r2SCAN ΔSCF on r2SCAN+rVV10 geometries gives a Ru atom (in O3Ru; bonded to 3 O, and to Ge of the surface) of reacted RuO4 (split into O3Ru (on Ge and Si) and O (on Si)) on Si₀.₅Ge₀.₅(100)-2×1 with 1 ML of H (one on every dimer atom) (coverage = 0.82/nm2) (remark: not checked against measurements; one random arrangement of the alloy; other products may be lower; less sure, as electrons probably drifted into a level that the hole pulls down; less sure for a transition metal in a compound) a Ru 3d5/2 binding energy shift relative to Ru bonded to 4 O in gas-phase RuO₄ of -7.95 eV and a core-hole screening part of the Ru 3d5/2 CLS relative to Ru coordinated to 4 O in an isolated RuO₄ molecule of -3.69 eV.
r2SCAN+rVV10 gives a single Ag adatom at a close-packed step on the W(110) surface (remark: the slab's magnetism may be an artefact) a nearest-neighbor W distance at the step foot of 2.71 Å, a Bader partial charge at the base of the step of -0.23 e and an absolute Hirshfeld spin moment at the foot of the step of 0.00 μ_B.
B3LYP-D4/C-PCM predicts that the first intermediate in the aqueous cleavage of the Si-O bond of Si(OSiH3)F2-OSiH3 (a cluster model of SiO2) by water (helped by H3PO4) (3 further explicit waters, etchant at 1 mol/L, associative path; at this point: adduct) has a Si–O(leaving group) distance of 1.658 Å.
LAK on r2SCAN geometries predicts that an In atom (neighbours O at 2.11, 2.12, 2.16, 2.19, 2.21 and 2.24 Å; nearest metal In at 3.13 Å; 4.6 Å from the defect) at an O vacancy (charge +1; the missing O was bonded to 2 In and 1 Ga; nearest metals Ga at 1.7 Å, In at 2.2 Å, In at 2.4 Å, Ga at 3.2 Å and Zn at 3.4 Å) in amorphous In-Ga-Zn oxide (In:Ga:Zn = 3:1:2) (remark: a learned potential made the glass; it may ionize in a larger cell; this form is never the stable one in HSE06) has a s-like net spin within the atom's PAW radius of 0.002 electrons, a p-orbital spin population in the atom's PAW sphere of 0.003 electrons and an on-site d spin population (PAW sphere) of 0.002 electrons.
PBEsol on HSE06 geometries predicts that a vacancy of In next to interstitial H in bixbyite In2O3 (Ia-3) (charge -1, spin 1/2, on the In site with 6 O at a mean 2.19 Å, about C1 symmetry) (remark: this charge is never the stable one) has a spin population summed over all H atoms of 0.00 electrons, a spin population summed over all In atoms of -0.02 electrons and a spin population summed over all O atoms of 1.02 electrons.
PBE0-D3(BJ) gives the gas-phase reaction ZnH(OMe) → ZnH2 + HCHO a transition-state imaginary wavenumber (magnitude) of 450 1/cm, a breaking C-H bond length in the transition state of 1.776 Å, a breaking Zn-O bond length in the transition state of 2.107 Å and a Zn-H distance of the forming bond at the TS of 1.619 Å.
r2SCAN+rVV10//rev-vdW-DF2 gives the reaction Mo(N(CH3)2)4(g) + 2 BH3(g) → Mo(s) + 2 BH2N(CH3)2(g) + 2 CH2NH(g) + 2 CH4(g) (remark: this method missed its lab check, putting depositions too far uphill) an electronic energy of reaction of -3.91 eV, a Gibbs reaction energy at 200 °C, all gases at 1 bar each of -5.98 eV, a Gibbs reaction energy at 300 °C, all gases at 1 bar each of -6.42 eV and a Gibbs reaction energy at 400 °C, all gases at 1 bar each of -6.84 eV.
r2SCAN + Landauer transport gives Co at the (11-21)[1-100] symmetric tilt grain boundary in hcp Ru (substitutional at Ru site, 2.39 solute atoms/nm²) (remark: this method missed its lab check on pure metals' clean boundaries; what a magnetic solute adds depends strongly on the functional; the functionals differ on the solute's moment; may not be converged) a specific resistance for spin-up electrons of 0.950 fΩ m² and an AR_↓ of 0.835 fΩ m².
ωB97M-V//ωB97X-D3(BJ) predicts that the gas-phase dissociation MoH(CO)3⁺ → MoH(CO)2 + CO⁺ (remark: not checked against measurements) has a D(0 K) of 8.49 eV.
r2SCAN-D4//ωB97X-D3(BJ) gives the electron-impact fragmentation of CF₃CF=CHF gas into the cation CHFCFCF₂⁺ and the atomic anion F⁻ (parent molecule: (Z)-1,2,3,3,3-pentafluoropropene) (remark: not checked against measurements) a thermochemical threshold at 0 K of 9.46 eV.
rev-vdW-DF2 gives an adatom of F on free-standing monolayer GeS (puckered) (remark: not checked against measurements) a neutral defect formation energy referenced to F₂ gas of -2.29 eV.
r2SCAN+rVV10 gives the reaction NH3(g) → N(surface) + 3/2 H2(g) on Cu(110) surface carrying 5.6 adsorbed nitrogen atoms per nm², with no termination before adsorption (A = 0.72 nm² per surface cell) (remark: this method missed its lab check; a rebuilt layer, which a real surface needn't reach) a mean reaction energy between zero coverage and this coverage of 1.39 eV.
harmonic transition-state theory on RPBE//rev-vdW-DF2 predicts that SiHCl₃* → SiHCl₂* + Cl* on Ni(111) (remark: it probably has a faster way to split; the saddle is mainly another motion than the bond's breaking; the reactant is unbound in this method, so this means little) has a log10(k1/s⁻¹), forward step, T = 200 °C of 4.0, a log10(k1/s⁻¹), forward step, T = 300 °C of 5.4 and a log10(k1/s⁻¹), forward step, T = 400 °C of 6.5.
a collision-limit estimate on PBE0-D3(BJ) gives the gas-phase reaction [In(OMe)]2 → 2 In(OMe) (remark: not checked against measurements) a log10 of an upper bound on the high-pressure rate constant in s⁻¹ at 200 °C of 1.7, a log10 of an upper bound on the high-pressure rate constant in s⁻¹ at 300 °C of 4.5 and a log10 of an upper bound on the high-pressure rate constant in s⁻¹ at 400 °C of 6.5.
r²SCAN gives a Ga atom (bonded to 5 O; 2.97 Å from the defect) at interstitial H (charge -1; as H on metal; nearest metals In at 1.8 Å, Ga at 3.0 Å, Ga at 3.0 Å, In at 3.0 Å and Zn at 3.1 Å) in InGaZnO₄ in a low-density amorphous state at 4.75 g/cm³ (remark: not checked against measurements; a learned potential made the glass; usually not the lowest form at this charge; without the cell's charged background, about 0.2 eV higher per unit of positive charge; with the core hole its sign may differ) an initial-state chemical shift of the Ga 1s binding energy from its mean in the defect-free film of -0.15 eV and a Ga 1s binding energy shift in the initial-state approximation, relative to the same atom without the defect of -0.09 eV.
LDA predicts that wurtzite AlN with Sr on 8.33% of the cation sites and Sn on 8.33% of the cation sites (stress-free, one quasi-random Al40Sr4Sn4N48 cell) (remark: the same calculation in r2SCAN+rVV10 missed its lab check) has an ε∞ perpendicular to c of 5.01 and an electronic contribution-only relative permittivity ε∞,33, 3 ∥ c of 5.22.